Calculated properties

[vdW-DF-C09] MoIn₂O₆ (P-31m): calculated VBM–CBM gap = 1.85 eV
[DFT (PBEsol)] Zr2Ni (I4/mcm): a = 6.423 Å, lattice parameter c = 5.147 Å, ρ_calc = 7.542 g/cm^3, ⟨dNN⟩ = 2.676 Å [experiment: a = 6.425, c = 5.299 Å (tetragonal, X-ray diffraction), density 7.234 g/cm³ (single crystal, 293 K)]
[DFT-LDA] Al₂NiTa (I4/mmm), at 3 GPa: average DOS within approximately ±0.2 eV of the Fermi level = 0.797 states/eV per atom, average Fermi velocity = 2.729 10⁵ m/s
[PBE0@PBE] Mg6WTeO12 (R-3): calculated min. direct gap = 6.107 eV
[GFN1-xTB (tight binding)] TiVCN (P4/mmm), [001] axis strained uniaxially by +2%: strain energy = 3.903 meV atom⁻¹, uniaxial stress (tension positive) = 6.374 GPa
[vdW-DF2] Nb₂PdS₃Se₃ (Cm), under uniaxial strain of +1.6% in the [010] direction, other dimensions fixed: calculated VBM–CBM gap = 0.00 eV
[DFT (PBEsol)] TlKBr₂ (P-3m1): incompressibility = 18 GPa
[DFT (PBE)] CV₂ (P-3m1) (remark: without LO-TO splitting): ω_max(Γ) = 680 cm^-1
[DFT (PBEsol)] WSnO₅ (Pm) (remark: doubtful): hole conductivity effective mass (directional harmonic mean) = 2.101 m₀
[DFT (r2SCAN)] SiSb (P-6m2) (remark: doubtful: it includes the strain energy of another functional's geometry): E_form = 0.84 eV/atom
[DFT (PBE)] K2BaSi4 (Ima2), +0.8% uniaxial strain along [010]: distance from silicon to the furthest atom in its first coordination sphere = 2.468 Å, ⟨ε⊥⟩ = -0.272 %
[DFT (r2SCAN)] hcp Al: incompressibility = 89 GPa [experiment: Al (Fm-3m): bulk modulus 75.5 GPa (99.996% purity)]
[PBEsol+D3(BJ)] ordered HgSe₀.₅Te₀.₅ (R3m) (remark: without LO-TO splitting): ω_max(Γ) = 171 cm^-1
[DFT (PBE)] 21R-SiC, [0001] axis strained uniaxially by +0.75%: calculated min. direct gap = 2.951 eV [experiment: unstrained SiC (3C, F-43m): smallest direct gap 6.0 eV (298 K)]
[DFT (PBE)] AlGa₃InP₅ (Imm2): mean atomic volume = 21.9 Å³/atom
[GW (G₀W₀@PBE)] zinc-blende GaP, using the AlP cell parameters: calculated VBM–CBM gap = 2.23 eV [experiment: unstrained GaP (zinc blende, F-43m): band gap 2.26 eV (indirect)]